Calculated properties

1. GaAs, gallium-nitrogen pair (Ga_As–N_As), q = -2, point group Cs: RPBE at r²SCAN's lattice average distance between the defect N and its 3 neighbouring Ga atoms in a supercell of 64 lattice sites sampled at a single k-point 2.065 Å